DFT results

| formula | space group | system | theory | remark | result | experimental value |
|---|---|---|---|---|---|---|
| AgBC4N4 | P-43m | - | vdW-DF-cx | - | volume 18.9 Å³ per atom | - |
| SiC | P3m1 | - | r2SCANh | - | computed band gap 1.91 eV | SiC (6H, P63mc): band gap = 3.0 eV (indirect) |
| In2Al3N5 | C2/m | -1% biaxial strain in the (001) plane | GW (G0W0@r2SCAN) | - | computed smallest direct gap 3.534 eV | - |
| ordered Sn0.5625Si0.4375 | P3m1 | biaxial ε_∥ = +1.5%, (0001) plane | MACE-MPA-0 (machine-learned potential) | - | energy relative to the unstrained cell 3.370 meV/atom; mean in-plane stress, positive in tension 1.249 GPa | - |
| MgCd3Se3Te | Amm2 | - | r2SCAN-L | - | energy of formation -0.81 eV per atom | - |
| ErOF | Cmme | - | r2SCAN meta-GGA | - | computed band gap 2.35 eV | - |
| 2H-TaTe2 | - | - | DFT (PBEsol) | - | density of states within about 0.2 eV of the Fermi level 0.960 states/eV per atom | - |
| CuScGaTe4 | P222 | - | HSE06 hybrid DFT | - | density of states within about 0.2 eV of the Fermi level 0.475 states/eV per atom | - |
| NpPt | Cmcm | biaxial ε_∥ = +2%, (001) plane | PET-OMat-S (machine-learned potential) | - | volume 22.8 Å³ per atom | - |
| Hf4AuGeC2 | P-6m2 | biaxially strained by +3% in the (0001) plane, cell otherwise fixed | MVS | - | density of states within about 0.2 eV of the Fermi level 0.435 states/eV per atom | - |
| Ti3Co5 | Cmmm | - | DFT (PBEsol) | - | lattice constant a 6.413 Å; lattice constant b 7.627 Å; lattice constant c 3.861 Å; density 7.708 g/cm³; mean distance to the nearest neighbour 2.432 Å; shortest distance from Co to its first shell of neighbours 2.382 Å | - |
| SnIrF6 | R-3 | - | DFT-LDA | doubtful: it includes the strain energy of another functional's geometry | energy of formation -1.96 eV per atom | - |
| In3Te2S2 | C2/m | - | MACE-MPA-0 (machine-learned potential) | - | bulk modulus 33 GPa | - |
| Zr3NbAl2C2 | P-3m1 | P-3m1 chemical order, 17% hetero-pairs | MS0 | doubtful: it includes the strain energy of another functional's geometry | energy of formation -0.67 eV per atom | - |
| CoPt2Cu | P4/mmm | - | r2SCAN meta-GGA | - | net moment 0.65 μB per atom | - |
| RuIr3O8 | Immm | biaxially strained by -3% in the (100) plane, cell otherwise fixed | PET-MAD-S 1.6 (machine-learned potential) | - | energy relative to the unstrained cell 35.26 meV/atom; mean in-plane stress, positive in tension -19.48 GPa | - |
| RbReO4 | I4_1/a | biaxial ε_∥ = +2%, (100) plane | GW (G0W0@PBE) | - | computed smallest direct gap 7.253 eV | - |
| HIrS2 | Pmn2_1 | - | GW (G0W0@r2SCAN) | - | computed smallest direct gap 1.618 eV; median energy of the optical transitions 4.602 eV | - |
| PtCo5Al6 | Cmmm | at 2 GPa | SOGGA | - | volume 11.6 Å³ per atom | - |
| full-Heusler ScPd2Pb | - | - | PET-MAD-S 1.6 (machine-learned potential) | - | volume 18.3 Å³ per atom | - |
| ordered AlAs0.8Sb0.2 | Imm2 | biaxial ε_∥ = +2.4%, (001) plane | HSE06 hybrid DFT | - | volume 24.6 Å³ per atom | - |
| In2GaPAs2 | Imm2 | - | MACE-MPA-0 (machine-learned potential) | - | volume 26.5 Å³ per atom | - |
| Ru2Ni3Al3Si2 | Amm2 | biaxial ε_∥ = +1%, (001) plane | r2SCAN meta-GGA | - | longest distance from Al to its first shell of neighbours 2.952 Å; strain normal to the (001) plane -0.755 % | - |
| Ca2CdZnSe4 | Fmm2 | - | r2SCAN meta-GGA | - | volume 30.3 Å³ per atom | - |